First-principles data

At the DFT (PBEsol) level, the band of the O-H stretch of OH bonded to Hf and Si (one mode per cell) at the reacting site after the step Hf-O-H* + SiMe3(NMe2) → Hf-O-SiMe3* + HNMe2 (earlier: HfCl4 binds at O-H and loses Cl as HCl, then H2O replaces the grafted group's Cl with OH, releasing HCl (three times)) on α-cristobalite SiO$_2$(101) surface with 4.9 single silanol groups per nm² (1.6 nm² cell) (remark: such values missed their lab check in r2SCAN+rVV10; another conformer than in r2SCAN+rVV10; the product may have lower forms) shows a harmonic wavenumber of 3545 cm-1.

According to DFT (PBEsol), the band of the bend of SiH bonded to three Ru (mixed with the antisymmetric stretch of H bonded to Ru and Si; symmetric stretch of H bonded to Ru and Si; the higher in wavenumber of 2 such; one mode per cell) at the reacting site before the step SiH3* → SiH2* + H* (earlier: SiH4 dissociates at its bond to H) on Ru(0001) with no preadsorbed species (1.0 nm² cell) (remark: such values missed their lab check in r2SCAN+rVV10; other bonds also changed, which the equation doesn't show) has a harmonic wavenumber of 689 cm-1.

At the DFT (PBEsol) level, the band of the antisymmetric C-H stretch of CH3 bonded to C (6 modes per cell) at the reacting site after the step O-H* + Si(OEt)4 → O-Si(OEt)3* + EtOH on a-InGaZnO$_4$ surface at a coverage of 6.9 OH/nm² (1.2 nm² cell) (remark: such values missed their lab check in r2SCAN+rVV10; one small patch, and a learned potential made the glass; the product may have lower forms) shows a harmonic wavenumber (intensity-weighted mean) of 3024 cm-1.

According to rev-vdW-DF2, the band of the free N-H stretch of hydrogen-bonded NH2 bonded to Hf and Si (one mode per cell) at the reacting site after the step N-H* + HfCl4 → N-HfCl3* + HCl on β-Si$_3$N$_4$(10$\bar{1}$0) with 4.5 NH$_2$/nm² and 4.5 NH/nm² (1.3 nm² cell) (remark: such values missed their lab check in r2SCAN+rVV10; the product may have lower forms) has a harmonic wavenumber of 3369 cm-1.